formula & space group & theory & result \\
\hline
K3GdF6 & P21/c & r²SCAN & calculated minimum direct band gap 6.46 eV \\
Os5 Si1 V3 & P-31m, #162 & r²SCAN & volume per atom 13 Å^3/atom \\
Ba1 F5 Ti1 & Imma, #74 & r2SCAN+U & maximum atomic magnetic moment μ$_{max}$ 0.70 μ_B; μ$_{0M}$ 0.00 T; lowest energy among non-FM spin configurations, referenced to FM -2 meV per magnetic atom \\
Mg2 N3 V1 & Cmc2$_1$, #36 & r²SCAN & compression modulus 136 GPa \\
Ca1 F5 Ti1 & C2/c, #15 & GGA-PBE & ρ$_{calc}$ 2.82 g cm⁻³; formation energy ΔE$_{cp}$ relative to the most competing phases 9 meV/atom; atomisation energy per atom 5.44 eV/atom \\
O5 Sc2 Se1 Sr3 & P4/mmm, #123 & r²SCAN & volume per atom 17 Å^3/atom \\
Ir1 Na3 O5 Sn1 & C2/m, #12 & r²SCAN & volume per atom 12 Å^3/atom \\
B4 Co1 Mn1 Ni2 & Pmm2, #25 & r²SCAN & maximum atomic magnetic moment μ$_{max}$ 2.15 μ_B; μ$_{0M}$ 0.43 T; abs((N_↑ − N_↓)/(N_↑ + N_↓)) at E$_F$ 9 %; lowest energy among non-FM spin configurations, referenced to FM 5 meV per magnetic atom \\